Calculated properties

PBEsol on r2SCAN+rVV10 geometries predicts that an m-Hf₀.₅Zr₀.₅O₂ (111) slab in vacuum (P21/c, 6 cation layers) (alternating Hf/Zr cation planes, unpassivated, 1 Sr_Hf + 1 V_O per 49 Å² surface cell, dopants in the subsurface (second) cation layer) (remark: the same calculation in r2SCAN+rVV10 missed its lab check) has a segregation energy from the film center, negative if favorable of -1.200 eV per Sr.